Simulation summary

| Crystal | Symmetry | Theory | Result |
|---|---|---|---|
| K2PmErTe4 | P2/m | r2SCAN+rVV10 | density-of-states mass of conduction electrons 0.99 m₀; N_C (300 K) 2.5e+19 cm^-3; gap to the next-higher conduction band 0.03 eV; effective mass (holes) 0.52 m₀; valence-band density-of-states effective mass 1.0 m₀; 300 K effective density of valence-band states N_V 2.5e+19 cm^-3 |
| CaTa2O6 | P-31m | r²SCAN | density-of-states mass of conduction electrons 3.8 m₀; N_C (300 K) 1.9e+20 cm^-3; gap to the next-higher conduction band 0.12 eV; effective mass (holes) 3.5 m₀; valence-band density-of-states effective mass 9.2 m₀; 300 K effective density of valence-band states N_V 7e+20 cm^-3 |
| C14H8Cl2N4 | P21/c | r2SCAN+rVV10 | density-of-states mass of conduction electrons 13 m₀; N_C (300 K) 1.1e+21 cm^-3; gap to the next-higher conduction band 0.00 eV; valence-band density-of-states effective mass 19 m₀; 300 K effective density of valence-band states N_V 2e+21 cm^-3; energy offset between the first and second valence bands 0.00 eV |
| RbSr2IO6 | R-3 | r²SCAN | density-of-states mass of conduction electrons 0.57 m₀; N_C (300 K) 1.1e+19 cm^-3; gap to the next-higher conduction band 1.91 eV; effective mass (holes) 4.3 m₀; valence-band density-of-states effective mass 8.2 m₀; 300 K effective density of valence-band states N_V 5.9e+20 cm^-3 |